Calculated properties

According to B3LYP-D4/C-PCM, the first transition state in the aqueous cleavage of the Hf-O bond of Hf(OSiH3)2(OH)-OSiH3 (a cluster model of a silicate of Hf) by HF (3 further explicit waters, etchant at 1 mol/L, a path on which the metal first binds the new group; at this point: Hf-F forms) has a Hf–O(leaving group) distance of 2.007 Å, an imaginary-mode frequency νi (magnitude) of 121 cm-1, a length of the partially formed Hf-F bond of 2.750 Å and a ∠(forming bond, bond to LG) of 136 deg. According to B3LYP-D4/C-PCM, the third activated complex of the reaction in which H3PO4 splits the hafnium–oxygen bond of HfF3-OHf(OH)3 (a cluster mimicking HfO2) in aqueous solution (3 further explicit waters, etchant at 1 mol/L, a path on which the metal first binds the new group; at this point: Hf-O breaks) has a Hf–O(leaving group) distance of 3.228 Å and an imaginary-mode frequency νi (magnitude) of 85 cm-1. At the B3LYP-D4/C-PCM level, the TS1 structure for attack of HF on Hf(OH)3-OHf(OH)3 (a molecular model of HfO2) leading to Hf–O cleavage in water (no further explicit waters, etchant at 1 mol/L, a path on which the metal first binds the new group; at this point: Hf-F forms and H transfer) shows a Hf–O(leaving group) distance of 1.979 Å, an imaginary-mode frequency νi (magnitude) of 67 cm-1, a length of the partially formed Hf-F bond of 3.156 Å and a ∠(forming bond, bond to LG) of 83 deg. According to B3LYP-D4/C-PCM, the first intermediate of Hf-O bond rupture in Hf(OH)F2-OHf(OH)3 (cluster representation of HfO2) by H2O2 with an intact O-O bond, in water (3 further explicit waters, etchant at 1 mol/L, a path on which the metal first binds the new group; at this point: with the bond whole and a new group other than water on the metal) has a Hf–O(leaving group) distance of 2.165 Å. At the B3LYP-D4/C-PCM level, the third transition state in the aqueous cleavage of the Hf-O bond of Hf(OH)3-OZr(OH)3 (a cluster model of doped or mixed HfO2) by HF2⁻ (3 further explicit waters, etchant at 1 mol/L, a path on which the metal first binds the new group; at this point: Hf-O breaks) shows a Hf–O(leaving group) distance of 2.916 Å and an imaginary-mode frequency νi (magnitude) of 84 cm-1.